the surface step SiHOC(CH3)(CHC(CH3)(O))* → SiOC(CH3)(CHC(CH3)(O))* + H* on the Mo(111) surface was studied in optB88-vdW//rev-vdW-DF2 (remark: the same calculation in rev-vdW-DF2 missed its lab check; the barrier may be far too high, as the path may not begin at the reactant's lowest pose), where its Ea from the adsorbed reactant equals 0.36 eV.

Within RPBE//rev-vdW-DF2, the reaction CN* → C* + N* on Si-terminated TiSi(210) (axes b < c < a) is found to have an Ea from the adsorbed reactant of 1.56 eV.

Within optB88-vdW//rev-vdW-DF2, *SiHN(CH3)2 → *SiN(CH3)2 + *H on Mo3Si(110) (Si-terminated) (remark: the same calculation in rev-vdW-DF2 missed its lab check; the top lies below the separated reactants or products) is found to have an Ea from the adsorbed reactant of 0.35 eV.

Within rev-vdW-DF2, SiCl2* dissociation to SiCl* + Cl* on CO/Rh(111) with 7.9 CO species/nm² (1.01 nm² cell) (remark: this method missed its lab check on clean surfaces' barriers) is found to have an Ea from the adsorbed reactant of 0.43 eV, a reverse activation energy relative to the separately adsorbed products of 0.43 eV and a change in apparent activation energy relative to the clean surface, both measured from the gas phase of 0.86 eV.